Computed values

compound & system & theory & remark & WBI of the Si–O bond to the leaving group & charge of the central Si in Knizia's intrinsic atomic orbital scheme [e] & partial charge on the leaving oxygen from intrinsic atomic orbital analysis [e] \\
\hline
fourth intermediate in the aqueous cleavage of the Si-O bond of SiF3-OAl(OH)3⁻ (a cluster model of a silicate of Al) by OH⁻ & 3 further explicit waters, etchant at 1 mol/L, associative path; at this point: adduct & ωB97M-V/SMD//B3LYP-D4 & continuum solvation is poor at so high a charge & 0.51 & 1.94 & -0.85 \\